According to RPBE, the trigonal Ga1 In1 N2(11$\bar{2}$0) surface (P3m1, trigonal) (6.7 Å thick film) has an ionization potential (IP) of 5.20 eV.